Simulation summary

Within PET-OMat-S+D3(BJ) (machine-learned potential), Cs4Ca4AsPSb2 (Ama2) is found to have a V/N of 38.5 Å3/atom.
Ba$_{6}$Se$_{4}$S (C2/m) was studied in vdW-DF3-opt1, where its V/N equals 37.6 Å3/atom.
Pb$_{3}$Cd$_{2}$S$_{3}$Te$_{2}$ (R3m) (+1.5% axial strain in the [1-100] direction) was studied in DFT (PBEsol), where its V/N equals 26.2 Å3/atom.
Ta3CuAu2Zn6 (Cmmm) was studied in DFT (PBEsol), where its V/N equals 15.0 Å3/atom.